Q: What does rev-vdW-DF2 give for SnSSe in Pm?
A: The cell volume per atom is 24.8 Å³ per atom.